Calculated properties

monoclinic hafnium(IV) oxide, pair made of substitutional niobium on the hafnium site and substitutional lanthanum on the hafnium site, charge +1, spin 1/2, about C1 symmetry, nucleus: O with 2 Hf at 2.04 to 2.09 Å, 1 O at 2.09 Å and 1 La at 2.35 Å, 2.09 Å from the atom with the most spin; HSE06 hybrid DFT; isotropic ¹⁷O hyperfine coupling a: -57.9 MHz; axial ¹⁷O hyperfine coupling b (A∥ = a + 2b): -77.9 MHz; quadrupole coupling eQVzz/h of ¹⁷O: -7.70 MHz; field-gradient asymmetry η: 0.34; net spin on the atom (in its Voronoi cell): 0.468 electrons; net s spin on the atom (in its PAW sphere): 0.010 electrons